Simulation summary

We ran PBEsol + defect scattering theory on the rearranged defect that replaces one Al with N in Al₃Ni (Pnma) (remark: not checked against measurements) and found that its residual resistivity in the dilute limit (averaged over directions) is 51.2 μΩ cm per at.%. When the gas-phase dissociative ionization e⁻ + In(OH)(Me-amd)2 → In(Me-amd)2 + OH⁺ + 2 e⁻ (Me-amd: N,N'-dimethylacetamidinato) is calculated with ωB97M-V//ωB97X-D3(BJ) (remark: not checked against measurements), the thermochemical threshold energy at 0 K is 16.92 eV. When Sc migration by the vacancy mechanism in Ru2Al3 (I4/mmm) (on Al's site, paired with a vacancy of Al) is calculated with optB86b-vdW on r²SCAN geometries (remark: not checked against measurements; an upper bound; activation energies built on it missed their lab check), the migration barrier (within the (001) plane) is 1.13 eV, the upper bound on the migration barrier (in all three dimensions) is 3.47 eV and the top of the highest hop in which the guest moves (above the lowest guest-vacancy pair) is 0.64 eV. When a Zn_Y center in cubic Y₂O₃ (charge +1, spin 1, on the Y site with 6 O at a mean 2.28 Å, about C2 symmetry, nucleus: O with 4 Y at 2.24 to 2.38 Å, 2.8 Å from the atom with the most spin, mean of 2 alike) is calculated with PBEsol on HSE06 geometries (remark: a lower, rearranged state exists; the sign means little, as η is near 1), the quadrupole coupling eQVzz/h of ¹⁷O is -1.95 MHz.